First-principles data

crystal	symmetry	system	method	remark	result
wurtzite magnesium telluride	P6₃mc	under biaxial strain of -1.2% in the (0001) plane	DFT-PBEsol	without LO-TO splitting	ω_max(Γ) 268 1/cm
ordered ZnS₀.₂₅Se₀.₅Te₀.₂₅	Pm	-	PET-MAD-S 1.6 (machine-learned potential)	-	cell volume per atom 23 Å3/atom